Calculated properties

Within PET-OMat-S (machine-learned potential), the (10-10) surface plane of Ti<sub>2</sub>CN (No. 166) (3.5 Å thin film) is found to have a surface energy of 2.64 J/m².

Within PBE, the (001) surface plane of rock-salt LiH (10.1 Å thin film) is found to have a surface energy of 0.32 J/m².

The (001) surface plane of MnS (No. 225) (14.9 Å thin film) was studied in SevenNet-0 (machine-learned potential) (remark: not the ground state), where its surface energy equals 0.35 J/m².

Within PBEsol, the (001) surface plane of LaNbO<sub>4</sub> (No. 88) (14.7 Å thin film) is found to have a surface energy of 0.79 J/m².

The (100) surface plane of Zn<sub>2</sub>CdS<sub>3</sub> (No. 36) (17.8 Å thin film) was studied in r2SCAN, where its surface energy equals 0.47 J/m².

The (0001) surface plane of ilmenite-type CaSnO<sub>3</sub> (15.2 Å thin film) was studied in rigid-ion Morse (force field), where its surface energy equals 1.00 J/m².

The (100) surface plane of Sn (No. 74) (11.5 Å thin film) was studied in PET-MAD-S 1.6 (machine-learned potential), where its surface energy equals 0.36 J/m². Experiment gives Sn (I41/amd) a mean surface energy of 0.68 J/m² (polycrystal).

The (11-20) surface plane of TaNbC<sub>2</sub> (No. 187) (4.6 Å thin film) was studied in PBE, where its surface energy equals 2.49 J/m².

The (11-20) surface plane of CrPtTe<sub>2</sub> (No. 164) (8.3 Å thin film) was studied in PET-OMat-S (machine-learned potential), where its surface energy equals 0.34 J/m².

Within LDA, the (11-20) surface plane of AgInSn (No. 156) (6.9 Å thin film) (remark: doubtful: it includes the strain energy of another functional's geometry) is found to have a surface energy of 0.55 J/m².

The (10-11) surface plane of hcp Zn (No. 194) (8.3 Å thin film) was studied in CHGNet 0.3.0 (machine-learned potential), where its surface energy equals 0.36 J/m². In the lab, Zn (P63/mmc) shows a mean surface energy of 0.83 J/m² (solid-vapor, at the melting point).

The (001) surface of PdPtTe2 (C2/m) (20.3 Å film) was studied in PET-OMAD-S (machine-learned potential), where its surface energy equals 0.89 J/m².

Within LDA+U, the (11-20) surface plane of MnZnOS (No. 156) (7.3 Å thin film) (remark: doubtful: it includes the strain energy of another functional's geometry) is found to have a surface energy of 0.64 J/m².

The (100) surface plane of NbMoAs<sub>2</sub> (No. 44) (8.3 Å thin film) was studied in PET-OMat-S (machine-learned potential), where its surface energy equals 1.65 J/m².

Within PBE, the (100) surface plane of rutile GeO<sub>2</sub> (11.2 Å thin film) is found to have a surface energy of 0.82 J/m².

The (11-20) surface plane of NaAgClBr (No. 160) (8.1 Å thin film) was studied in PET-OMAD-S (machine-learned potential), where its surface energy equals 0.26 J/m².

The (010) surface plane of GaAl<sub>2</sub>P<sub>2</sub>As (No. 44) (11.8 Å thin film) was studied in PBE, where its surface energy equals 0.92 J/m².

Within PET-MAD-S 1.6 (machine-learned potential), the (11-20) surface plane of PtZnSn<sub>2</sub> (No. 164) (8.8 Å thin film) is found to have a surface energy of 0.89 J/m².

Within vdW-DF, the (110) surface of WNi4 (I4/m) (4.0 Å film) (remark: doubtful: it includes the strain energy of another functional's geometry) is found to have a surface energy of 2.57 J/m².

Within PBEsol, the (001) surface plane of delta-TiN (8.4 Å thin film) is found to have a surface energy of 1.57 J/m².

The (001) surface plane of Fe<sub>4</sub>Co (No. 139) (7.1 Å thin film) was studied in AM05 (remark: doubtful: it includes the strain energy of another functional's geometry), where its surface energy equals 3.25 J/m².

The (11-20) surface plane of hexagonal MoP (9.6 Å thin film) was studied in PBE (remark: doubtful: it includes the strain energy of another functional's geometry), where its surface energy equals 2.46 J/m².

The (110) surface of CuAlTe2 (I-42d) (8.5 Å film) was studied in PET-OMat-S (machine-learned potential), where its surface energy equals 0.32 J/m².

Within optB86b-vdW, the (11-20) surface of Ga2NAs (P3m1) (7.1 Å film) (remark: doubtful: it includes the strain energy of another functional's geometry) is found to have a surface energy of 0.23 J/m².

The (100) surface plane of ZrVNi<sub>4</sub> (No. 12) (11.7 Å thin film) was studied in PBEsol, where its surface energy equals 2.38 J/m².

Within PBE, the (010) surface plane of YScInN<sub>3</sub> (No. 44) (9.5 Å thin film) is found to have a surface energy of 0.87 J/m².

The (100) surface of GaAlP2 (P-4m2) (17.5 Å film) was studied in PBEsol (remark: doubtful: it includes the strain energy of another functional's geometry), where its surface energy equals 0.98 J/m².

The (100) surface plane of WMoN<sub>2</sub> (No. 25) (4.3 Å thin film) was studied in PET-OMAD-S (machine-learned potential), where its surface energy equals 2.27 J/m².

The (110) surface plane of B2 TiZn (No. 221) (8.8 Å thin film) was studied in PET-MAD-S 1.6 (machine-learned potential), where its surface energy equals 2.02 J/m².

Within AM05, the (001) surface plane of Sr<sub>2</sub>MnO<sub>4</sub> (No. 139) (12.5 Å thin film) (remark: not the ground state; doubtful: it includes the strain energy of another functional's geometry) is found to have a surface energy of 0.61 J/m².

Within optB88-vdW, the (001) surface plane of orthorhombic CaCl<sub>2</sub> (No. 58) (6.2 Å thin film) is found to have a surface energy of 0.61 J/m².

Within EAM (force field), the (001) surface of Ag (Fm-3m) (12.0 Å film) is found to have a surface energy of 0.98 J/m². In the lab, Ag (Fm-3m) shows a mean surface energy of 1.14 J/m².